{"compound": "bond scission of adsorbed AlH₂F that gives AlH₂* and F* on tungsten (110)", "method": "non-spin-polarized r²SCAN+rVV10//rev-vdW-DF2 in VASP", "remark": "the same calculation in rev-vdW-DF2 missed its lab check; these minima needn't be the lowest", "intrinsic forward barrier from the minimum immediately before the transition state [eV]": 0.425, "reverse activation barrier from the local minimum immediately after the transition state [eV]": 0.273}
{"compound": "CH₃CH₂CH₂CH₂* → CH₃CH₂CH₂CH* + H* on the (100) surface of TiN", "method": "non-spin-polarized r²SCAN+rVV10//rev-vdW-DF2 in VASP", "remark": "the same calculation in rev-vdW-DF2 missed its lab check; these minima needn't be the lowest", "intrinsic forward barrier from the minimum immediately before the transition state [eV]": 1.000, "reverse activation barrier from the local minimum immediately after the transition state [eV]": 0.334}
{"compound": "bond scission in Al(CH₃)₂ClF* to give Al(CH₃)ClF* and CH₃* on the RuAl(100) facet", "method": "non-spin-polarized r²SCAN+rVV10//rev-vdW-DF2", "remark": "the same calculation in rev-vdW-DF2 missed its lab check; these minima needn't be the lowest", "intrinsic forward barrier from the minimum immediately before the transition state [eV]": 0.617, "reverse activation barrier from the local minimum immediately after the transition state [eV]": 0.604}
{"compound": "the reaction BCl* → B* + Cl* on Ir(111)", "method": "non-spin-polarized r²SCAN+rVV10//rev-vdW-DF2 in VASP", "remark": "the same calculation in rev-vdW-DF2 missed its lab check; these minima needn't be the lowest", "intrinsic forward barrier from the minimum immediately before the transition state [eV]": 1.204, "reverse activation barrier from the local minimum immediately after the transition state [eV]": 0.492}
{"compound": "AlHI* → AlI* + H* on the (110) surface of NiAl", "method": "non-spin-polarized r²SCAN+rVV10//rev-vdW-DF2 in VASP", "remark": "the same calculation in rev-vdW-DF2 missed its lab check; these minima needn't be the lowest", "intrinsic forward barrier from the minimum immediately before the transition state [eV]": 0.060, "reverse activation barrier from the local minimum immediately after the transition state [eV]": 0.183}
{"compound": "bond scission of adsorbed CH₂C(O)CHC(O)O that gives CH₂C(O)CHCO* and O* on copper (111)", "method": "non-spin-polarized r²SCAN+rVV10//rev-vdW-DF2", "remark": "the same calculation in rev-vdW-DF2 missed its lab check; these minima needn't be the lowest", "intrinsic forward barrier from the minimum immediately before the transition state [eV]": 1.300, "reverse activation barrier from the local minimum immediately after the transition state [eV]": 0.212}
{"compound": "reaction SiH2Br* → SiH2* + Br* on tetragonal MoSi2(112)", "method": "non-spin-polarized r²SCAN+rVV10//rev-vdW-DF2", "remark": "the same calculation in rev-vdW-DF2 missed its lab check; these minima needn't be the lowest", "intrinsic forward barrier from the minimum immediately before the transition state [eV]": 0.512, "reverse activation barrier from the local minimum immediately after the transition state [eV]": 0.864}
{"compound": "CH₃* → CH₂* + H* on the (110) surface of CoSi₂", "method": "non-spin-polarized r²SCAN+rVV10//rev-vdW-DF2", "remark": "the same calculation in rev-vdW-DF2 missed its lab check; these minima needn't be the lowest", "intrinsic forward barrier from the minimum immediately before the transition state [eV]": 0.610, "reverse activation barrier from the local minimum immediately after the transition state [eV]": 0.329}